{"formula": "BrLuO3Ti", "sg": "#12", "xc": "r²SCAN + spin-orbit coupling", "spin-splitting energy ΔE (VB) [meV]": 0.00, "valence-band spin-splitting coefficient α [eV Å]": 0.00, "CB spin splitting [meV]": 0.00, "conduction-band spin-splitting coefficient α [eV Å]": 0.00}
{"formula": "thomsenolite (NaCaAlF6·H2O)", "xc": "r²SCAN + spin-orbit coupling", "spin-splitting energy ΔE (VB) [meV]": 0.00, "valence-band spin-splitting coefficient α [eV Å]": 0.00, "CB spin splitting [meV]": 0.00, "conduction-band spin-splitting coefficient α [eV Å]": 0.00}
{"formula": "AsCs2Tl", "sg": "#38", "xc": "r²SCAN + spin-orbit coupling", "spin-splitting energy ΔE (VB) [meV]": 82, "CB spin splitting [meV]": 130}
{"formula": "K3NaSi4", "sg": "P21/c", "xc": "r²SCAN + spin-orbit coupling", "spin-splitting energy ΔE (VB) [meV]": 0.00, "valence-band spin-splitting coefficient α [eV Å]": 0.00, "CB spin splitting [meV]": 0.00, "conduction-band spin-splitting coefficient α [eV Å]": 0.00}
{"formula": "Cl2FrTl", "sg": "#166", "xc": "r²SCAN + spin-orbit coupling", "spin-splitting energy ΔE (VB) [meV]": 0.00, "valence-band spin-splitting coefficient α [eV Å]": 0.00, "CB spin splitting [meV]": 0.00, "conduction-band spin-splitting coefficient α [eV Å]": 0.00}
{"formula": "CoCuHfS4", "sg": "#74", "xc": "r²SCAN + spin-orbit coupling", "spin-splitting energy ΔE (VB) [meV]": 0.00, "valence-band spin-splitting coefficient α [eV Å]": 0.00, "CB spin splitting [meV]": 0.00, "conduction-band spin-splitting coefficient α [eV Å]": 0.00}
{"formula": "O6P2Pb", "sg": "#14", "xc": "r²SCAN + spin-orbit coupling", "spin-splitting energy ΔE (VB) [meV]": 0.00, "valence-band spin-splitting coefficient α [eV Å]": 0.00, "CB spin splitting [meV]": 0.00, "conduction-band spin-splitting coefficient α [eV Å]": 0.00}
{"formula": "ZnAlBS4", "sg": "I-4", "xc": "r²SCAN + spin-orbit coupling", "spin-splitting energy ΔE (VB) [meV]": 5, "CB spin splitting [meV]": 0.00}
{"formula": "AsCl12InRb4", "sg": "#123", "xc": "r²SCAN + spin-orbit coupling", "spin-splitting energy ΔE (VB) [meV]": 0.00, "valence-band spin-splitting coefficient α [eV Å]": 0.00, "CB spin splitting [meV]": 0.00, "conduction-band spin-splitting coefficient α [eV Å]": 0.00}
{"formula": "Cl4K2Zn", "sg": "#33", "xc": "r²SCAN + spin-orbit coupling", "spin-splitting energy ΔE (VB) [meV]": 0.00, "CB spin splitting [meV]": 0.00}
{"formula": "Cl6H2Se", "sg": "#15", "xc": "r²SCAN + spin-orbit coupling", "spin-splitting energy ΔE (VB) [meV]": 0.00, "valence-band spin-splitting coefficient α [eV Å]": 0.00, "CB spin splitting [meV]": 0.00, "conduction-band spin-splitting coefficient α [eV Å]": 0.00}
{"formula": "BaHfS3", "sg": "#148", "xc": "r²SCAN + spin-orbit coupling", "spin-splitting energy ΔE (VB) [meV]": 0.00, "valence-band spin-splitting coefficient α [eV Å]": 0.00, "CB spin splitting [meV]": 0.00, "conduction-band spin-splitting coefficient α [eV Å]": 0.00}
{"formula": "O4SrW", "sg": "#36", "xc": "r²SCAN + spin-orbit coupling", "spin-splitting energy ΔE (VB) [meV]": 2, "CB spin splitting [meV]": 59, "conduction-band spin-splitting coefficient α [eV Å]": 0.46}
{"formula": "Ag2Cl5In", "sg": "#8", "xc": "r²SCAN + spin-orbit coupling", "spin-splitting energy ΔE (VB) [meV]": 5, "valence-band spin-splitting coefficient α [eV Å]": 0.10, "CB spin splitting [meV]": 0.00}
{"formula": "Ba2LaAg5Se6", "sg": "C2/m", "xc": "r²SCAN + spin-orbit coupling", "spin-splitting energy ΔE (VB) [meV]": 0.00, "valence-band spin-splitting coefficient α [eV Å]": 0.00, "CB spin splitting [meV]": 0.00, "conduction-band spin-splitting coefficient α [eV Å]": 0.00}
{"formula": "Au2O7Se2", "sg": "#32", "xc": "r²SCAN + spin-orbit coupling", "spin-splitting energy ΔE (VB) [meV]": 20, "valence-band spin-splitting coefficient α [eV Å]": 0.12, "CB spin splitting [meV]": 14, "conduction-band spin-splitting coefficient α [eV Å]": 0.19}